First-principles data

At the WC level, a neutral N interstitial in InAlN2 (P3m1) (36-atom cell) shows a total magnetic moment per cell of 1 μB and a max. atomic spin moment ms of 0.359 μB.

According to PBEsol, Al substituting for Ru in LaSc2RuO6 (R3) (1 in 4) has a total magnetic moment per cell of 3 μB and a max. atomic spin moment ms of 0.582 μB.

According to PBE+U, N substituting for O (site 3 of 5) in NbVO5 (Cc) (10% N) has a total magnetic moment per cell of 1 μB and a max. atomic spin moment ms of 0.514 μB.

According to r2SCAN, the Al_Si defect in Ge3Si3N8 (P-6, No. 174) (1 of 6 replaced) (remark: doubtful: the moment doesn't fit the electron count, so bands are partly filled on this k-mesh) has a total magnetic moment per cell of 0.519 μB and a max. atomic spin moment ms of 0.133 μB.